At the DFT-r2SCAN level, LiBiZnO4 (Imma) shows a mean atomic volume of 12.3 Å³/atom.